First-principles data

Al3PAsSb in C2221 | MACE-MPA-0 (machine-learned potential) | Debye temperature (elastic) 366.3 K
YFeF6, freestanding sheet | DFT-PBEsol | largest on-site spin moment 4.049 μB